Relaxed structures from a DFT study of the reaction O-Y(MeCp)2* + O3 → O-Y(MeCp)(MeCpO3)* (oxidant's insertion; following O-H* + Y(MeCp)3 → O-Y(MeCp)2* + MeCpH; the grafted Y is bonded to one O and one OH of the surface) on α-cristobalite SiO2(101) with 4.9 single silanols per nm²

They can include metastable forms and reference structures, such as a clean host or a free molecule. Learned potentials proposed many of the starting structures, and made any amorphous part.

A slab (C12H29O67Si32Y), relaxed in r2SCAN+rVV10 with the first 40 atoms held:
141
Lattice="12.8567 0 0 -2.0524 12.6918 0 0 0 27.5" pbc="T T F"
H 7.08 2.814 6
H 3.353 5.987 6
H -0.375 9.16 6
H 8.755 12.333 6
H 1.73 0.184 6.474
H 10.859 3.357 6.474
H 7.132 6.53 6.474
H 3.405 9.703 6.474
O 5.86 1.102 7.332
O 2.133 4.275 7.332
O 11.262 7.448 7.332
O 7.535 10.621 7.332
Si 6.589 2.542 7.355
Si 2.862 5.715 7.355
Si -0.866 8.888 7.355
Si 8.264 12.061 7.355
Si 2.254 0.294 7.843
O 9.266 0.518 7.774
Si 11.383 3.467 7.843
O 5.539 3.691 7.774
Si 7.656 6.64 7.843
O 1.812 6.864 7.774
Si 3.929 9.813 7.843
O 10.942 10.037 7.774
O 0 2.816 7.898
O 9.129 5.989 7.898
O 5.402 9.162 7.898
O 1.675 12.335 7.898
Si 5.232 0.017 8.345
O 2.383 1.84 8.29
Si 1.505 3.19 8.345
O 11.512 5.013 8.29
Si 10.634 6.363 8.345
O 7.785 8.186 8.29
Si 6.907 9.536 8.345
O 4.058 11.358 8.29
O 7.806 2.577 8.414
O 4.078 5.75 8.414
O 0.351 8.923 8.414
O 9.48 12.096 8.414
Si 1.654 8.07 8.844
Si 9.103 1.717 8.853
O 10.407 2.672 8.868
Si 5.377 4.892 8.858
O 6.681 5.846 8.865
O 2.955 9.024 8.861
Si 10.78 11.236 8.856
O -0.777 12.195 8.861
O 5.274 0.633 9.836
O 1.455 3.838 9.824
O 10.653 6.989 9.831
O 6.963 10.205 9.807
O 8.887 1.14 10.349
O 1.489 7.496 10.34
O 10.595 10.647 10.349
O 5.185 4.336 10.367
O 5.528 8.479 11.149
Si 6.279 9.911 11.225
Si 4.571 0.43 11.271
Si 0.842 3.64 11.305
O 9.236 5.312 11.276
Si 9.999 6.744 11.281
O 1.651 11.767 11.273
O 0.081 2.211 11.363
O 3.63 1.703 11.564
O 8.957 7.942 11.602
O 5.215 11.083 11.554
O -0.163 4.844 11.698
Si 9.381 1.309 11.882
Si 5.669 4.535 11.904
Si 1.96 7.793 11.857
Si 11.073 10.861 11.886
O 10.852 0.696 12.084
O 7.141 3.923 12.131
O 3.432 7.181 12.142
O 2.087 9.361 12.198
O -0.325 10.238 12.154
O -1.676 12.431 12.238
O 9.479 2.864 12.302
O 2.074 3.712 12.345
O 5.786 6.101 12.286
Si 4.993 7.499 12.333
O 5.733 0.376 12.418
Si 12.383 1.102 12.416
Si 8.691 4.269 12.397
O 11.145 6.802 12.414
O 7.416 9.951 12.373
Si 1.204 10.713 12.441
Si 3.342 2.795 12.725
Si 8.738 9.083 12.732
Si 5.003 12.196 12.701
O 8.332 0.484 12.82
Si -0.342 6.018 12.807
O 0.89 7.063 12.814
O 10.005 10.077 12.828
O 4.638 3.755 12.877
O 5.292 8.276 13.747
O 12.466 1.664 13.929
O 8.898 4.938 13.87
O 1.481 11.328 13.885
O 2.913 2.025 14.089
H 6.2 8.184 14.078
H 5.071 10.436 14.086
O 4.715 11.343 14.107
H 3.188 1.104 14.18
H 0.465 1.975 14.246
O 8.355 8.376 14.154
H 9.764 4.813 14.277
O -0.518 5.392 14.287
H 8.764 7.526 14.349
H 2.925 8.548 14.297
H -0.104 5.918 14.992
H 0.573 9.003 14.982
H 5.355 1.855 15.126
H 7.946 1.17 15.297
C 2.709 8.332 15.341
O 2.762 6.889 15.402
Y 2.761 11.337 15.613
C 1.233 8.66 15.781
C 5.28 1.202 15.985
O 0.695 7.331 16.102
C 7.818 0.746 16.292
H 6.308 12.49 16.324
C 3.572 9.005 16.377
H 3.1 1.253 16.477
O 1.875 6.591 16.483
H 4.597 8.683 16.509
C 6.373 0.587 16.641
C 4.092 0.888 16.699
H 8.306 1.422 17
C 1.408 9.532 16.983
C 2.725 9.353 17.445
H 0.571 9.755 17.633
C 3.801 12.565 17.745
C 4.45 0.064 17.786
H 4.391 12.007 18.456
H 1.718 12.361 18.527
C 3.171 9.547 18.852
H 4.242 9.735 18.922
H 2.962 8.617 19.389
H 2.627 10.343 19.36
